DFT results

According to rVV10, Ni substituting for S in GaS in R-3m (1 in 14) has a substitution energy of 3.0 eV.

At the HSEsol+SOC level, the (110) surface of strontium rhenium oxide SrReO$_{3}$ in C2/m (thickness t = 15.6 Å) shows a calculated smallest direct gap of 1.842 eV.

According to r2SCAN-L, the Ca-Ir-Zn-Ga compound Ca$_{2}$Ir$_{4}$ZnGa$_{3}$ in P-4m2 (remark: doubtful: it includes the strain energy of another functional's geometry) has a formation energy of -0.6 eV per atom.

According to SevenNet-l3i5 (machine-learned potential), the V-Cr-Ru compound V$_{4}$Cr$_{3}$Ru in Pmmm has a bulk modulus of 235 GPa.

At the r2SCAN meta-GGA level, the iron telluride Fe$_{3}$Te$_{8}$ in R-3 shows a lattice constant a of 9.229 Å and a lattice constant c of 11.01 Å.

At the WC level, gallium replacing zinc ($\mathrm{Ga_{Zn}}$) in Ba-Ni-Zn compound BaNi$_{3}$Zn$_{2}$ in P6/mmm (25% Ga-doped) shows a density of states within about 0.4 eV of the Fermi level of 0.497 states/eV per atom.

According to r2SCAN meta-GGA, a neutral N interstitial in Hf3GaC2 in P63/mmc (36-atom cell) has a largest shift of a host atom of 0.208 Å.

At the r2SCAN meta-GGA level, a (001) surface slab of Sr-Pd-In compound Sr$_{2}$PdIn$_{2}$ (roughly 11 angstroms thick, using the ordered phase's crystallographic axes) shows a density of states within about 0.2 eV of the Fermi level of 0.734 states/eV per atom.

At the SCAN level, the Hf-Zr-Ga-Bi compound Hf$_{3}$Zr$_{3}$GaBi$_{2}$ in P-62m shows a volume of 22 Å³ per atom.

At the DFT (PBEsol) level, a neutral iridium-on-gallium antisite defect ($\mathrm{Ir_{Ga}}$) in strontium iridium gallium silicide Sr$_{2}$Ir$_{2}$GaSi in P4mm (supercell of 24 atoms) shows a density of states within about 0.4 eV of the Fermi level of 0.470 states/eV per atom.

According to SevenNet-0 (machine-learned potential), ordered Hf$_{0.5}$Ti$_{0.5}$NiSi in Pmn2$_{1}$ (remark: without LO-TO splitting) has a highest zone-center phonon frequency of 367 cm⁻¹.

According to DFT (PBEsol), iron replacing platinum ($\mathrm{Fe_{Pt}}$) in La-Ir-Pt compound La$_{3}$IrPt in C2/m (site fraction 1/6) has a substitution energy of 2.8 eV.

At the optPBE-vdW level, the (10-10) surface of Gd-Pd-Al compound GdPdAl in P-62m (thickness t = 6.2 Å) shows a spin polarisation near the Fermi level of -47.44 % and a largest spin moment on one atom of 6.772 μB.

According to MACE-MPA-0 (machine-learned potential), SrBi$_{2}$HfSO$_{5}$ in P1 has a formation energy of -2.2 eV per atom.

At the r2SCAN meta-GGA level, a nanosheet of NbSn$_{2}$S$_{4}$Se$_{2}$ in C2/m (2L) shows a density of states within about 0.2 eV of the Fermi level of 0.219 states/eV per atom.

According to DFT (PBEsol), arsenic replacing sulfur ($\mathrm{As_{S}}$) (site 1 of 6) in ordered Cd$_{0.125}$Zn$_{0.875}$S$_{0.75}$Se$_{0.25}$ in Cm (site fraction 1/12) (remark: doubtful) has a net spin moment of the cell of 0.333 μB and a largest spin moment on one atom of 0.095 μB.